DFT results

Within HSE, GaAsH2 in P213 is found to have a calculated minimum direct energy gap of 4.10 eV.
Within HSE, tetragonal Li₃AuS₂ in P4₂/mcm is found to have a calculated minimum direct energy gap of 3.22 eV.
Rb2LiLuF6 in Fm-3m was studied in r²SCAN0, where its calculated minimum direct energy gap equals 10.51 eV, its density equals 5.17 g cm⁻³ and its E_hull (compound itself excluded from the hull) equals 20 meV/atom.
Within r²SCAN, monoclinic Ba₂CuPdO₄ in C2/m is found to have a calculated minimum direct energy gap of 1.34 eV.
Within HSE, AcBiFe2O6 in Pmc21 is found to have a calculated minimum direct energy gap of 3.88 eV.
K3Ag3Sb2 in R-3m was studied in HSE, where its calculated minimum direct energy gap equals 1.66 eV.
Within HSE, rhombohedral YCu₃Te₃ in R3̄ is found to have a calculated minimum direct energy gap of 1.78 eV. As measured, YCu3Te3 (trigonal, P-3) has a band gap of 0.72 eV (thermal gap from conductivity).
monoclinic (C₂H₆SBr)₂(TeBr₆) in P2₁/c was studied in r²SCAN+D4, where its calculated minimum direct energy gap equals 2.09 eV.
Within HSE, monoclinic Na₂PtP₂ in P2₁/c is found to have a calculated minimum direct energy gap of 0.82 eV.
rhombohedral As₂O₃ in R3m was studied in HSE06+D3, where its calculated minimum direct energy gap equals 4.45 eV, its density equals 3.72 g cm⁻³ and its E_hull (compound itself excluded from the hull) equals 81 meV/atom. As measured, As2O3 (arsenolite, Fd-3m) has a density of 3.865 g/cm³ (X-ray density). As measured, As2O3 (monoclinic, P21/c) has a band gap of 4.0 eV.
orthorhombic ordered Cs₀.₅Li₀.₅F in Pnma was studied in r²SCAN, where its calculated minimum direct energy gap equals 6.92 eV.
Within r²SCANh, M'-LuTaO₄ is found to have a calculated minimum direct energy gap of 5.91 eV and a density of 9.81 g cm⁻³. In the lab, LuTaO4 (phase not stated) shows a density of 9.75 g/cm³.
RbNaO in P4/nmm was studied in HSE, where its calculated minimum direct energy gap equals 3.94 eV.
MgNb2N4 in Cc was studied in r²SCAN, where its calculated minimum direct energy gap equals 1.80 eV.
Within r²SCAN, cubic RbFeCl₃ in I4₁32 is found to have a calculated minimum direct energy gap of 0.97 eV.
Within HSE, hexagonal Tl₃BO₃ in P6₃/m is found to have a calculated minimum direct energy gap of 2.24 eV.